First-principles data

Compound & Symmetry & System & Method & Remark & Substitution energy [eV] \\
\hline
Ga8PAs7 & R3 & Si substituting for Ga (site 2 of 4), 1 in 16 & hybrid DFT (HSE06) & - & 1.30 \\
monoclinic ordered In0.25Ga0.75P0.75As0.25 & No. 8 & antimony-on-phosphorus substitution (Sb_P) (site 2 of 4), 1 in every 12 substituted & MACE-MPA-0 (machine-learned potential) & - & 0.74 \\
trigonal In4Au3SnBi & No. 156 & germanium-on-indium substitution (Ge_In) (site 4 of 4), 1 in every 16 substituted & r²SCAN+SOC & doubtful: it includes the strain energy of another functional's geometry & 0.78 \\
beta-Cr2N & P-31m & Al substituting for Cr, 1 in 18 & PET-OMat-S (machine-learned potential) & - & 0.30 \\
ZrSn3S6Se2 & P3m1 & Te substituting for Se (next to 3 Zr), 1 in 6 & HSE06+D3(BJ) & doubtful: it includes the strain energy of another functional's geometry & 0.88 \\
Ti5TaAl6 & Cmmm & V substituting for Ti (next to 8 Al, 1 Ta and 3 Ti), 1 in 15 & DFT (PBEsol) & - & 0.49 \\
tetragonal Cs2CuBrCl6 & No. 139 & iodine-on-bromine substitution (I_Br), 1 in every 4 substituted & hybrid DFT (HSE06) & doubtful: it includes the strain energy of another functional's geometry & -0.31 \\
theta-Al2O3 & - & hydrogen-on-oxygen substitution (H_O) (site 2 of 3), 1 in every 36 substituted & SevenNet-0 (machine-learned potential) & - & 5.07 \\
monoclinic Ga4Al2P3Sb3 & No. 6 & silicon-on-gallium substitution (Si_Ga) (next to 1 P and 3 Sb), 1 in every 8 substituted & PBEsol+D3(BJ) & doubtful: it includes the strain energy of another functional's geometry & 0.84 \\
Ga5AlN5As & Cm & O substituting for N (site 3 of 5), 1 in 15 & DFT (r2SCAN) & - & -0.96 \\
orthorhombic V12AuSi3 & No. 47 & manganese-on-vanadium substitution (Mn_V) (site 4 of 5), 1 in every 24 substituted & hybrid DFT (HSE06) & doubtful: it includes the strain energy of another functional's geometry & 1.88 \\
rhombohedral Y8SiAs4S3 & No. 166 & bismuth-on-arsenic substitution (Bi_As) (site 1 of 2), 1 in every 8 substituted & DFT (PBEsol) & - & 1.81 \\
tetragonal Ir3ZnGa2 & No. 123 & magnesium-on-zinc substitution (Mg_Zn), 1 in every 4 substituted & hybrid DFT (HSE06) & - & -0.52 \\
orthorhombic Re3MoO12 & No. 47 & tantalum-on-rhenium substitution (Ta_Re) (site 1 of 2), 1 in every 6 substituted & PET-MAD-S 1.6 (machine-learned potential) & - & -3.76 \\
monoclinic ordered GaP0.25As0.75 & No. 8 & carbon-on-arsenic substitution (C_As) (site 6 of 6), 1 in every 12 substituted & hybrid DFT (HSE06) & - & 3.16 \\
cinnabar-type HgSe & P3221 & Pt substituting for Hg, 1 in 12 & rVV10 & - & 0.65 \\